First-principles data

wurtzite gallium(III) nitride (#186), As-for-Ga substitution (AsGa), charge +1, spin 1/2, about C3v symmetry, nucleus: Ga with 4 N at 1.93 to 1.99 Å, 5.17 Å from the atom with the most spin, mean of 3 alike by DD-PBE0 on HSE06 geometries (remark: this charge is never the stable one; the isotropic part lacks core polarization) => ⁶⁹Ga isotropic hyperfine coupling 31.4 MHz, axial hyperfine coupling constant b of ⁶⁹Ga (with A∥ = a + 2b) 3.64 MHz